First-principles data

Compound & Space group & Case & Functional & Remark & Magnetic moment [μB/atom] \\
\hline
ZrVSnSe6 & Cm, no. 8 & - & HSE06+D3(BJ) & - & 0.1 \\
VCo4Ga3 & I4/mmm, no. 139 & (100) slab, slab thickness = 8.0 Å & r²SCAN & doubtful & 0.4 \\
MgMnGe & - & (100) film, about 8 Å thick & r²SCAN & - & 1.1 \\
Fe6Co & - & (11-20)-cut slab, ~10 Å thick ({321} of the parent cubic lattice), outermost Fe replaced by Ru & LDA & - & 1.9 \\
MgFeNi2C & P4/mmm, no. 123 & - & rev-vdW-DF2 & - & 0.0 \\
Cu4MnTe4 & I-42m & (001) surface, 5.9 Å film & HSE06 & - & 0.4 \\
Hf6Fe5Co & Immm & (001) surface, 19.8 Å film & PBEsol & - & 0.1 \\
FePt4 & I4/m & (100) surface, 12.2 Å film & PBEsol & - & 0.8 \\
IrCo3Ni2 & P3m1, no. 156 & (11-20) slab, slab thickness = 3.8 Å & r²SCAN & - & 1.4 \\
BaIrSbO6 & P312, no. 149 & - & vdW-DF-cx & - & 0.2 \\
Ti3MnPd4 & P4/mmm, no. 123 & (110) slab, slab thickness = 10.9 Å & PBEsol & - & 0.1 \\
hexagonal close-packed nickel & - & (10-11) slab, slab thickness = 7.5 Å & PBEsol & - & 0.6 \\
HfIrCoAl & F-43m, no. 216 & (110) slab, slab thickness = 8.7 Å & PBEsol & - & 0.0 \\
Rb2IrO2F4 & C2/m, no. 12 & (110) slab, slab thickness = 15.5 Å & LDA & - & 0.1 \\
CrRh2 & P63/mmc & (10-10) surface, 6.9 Å film & r²SCAN & doubtful & 0.2 \\
MnAu8Cu2 & - & (110)-cut slab, thickness t ≈ 8 Å (ordered-cell indices), Ag substitution at the outermost Au sites & r²SCAN & - & 0.4 \\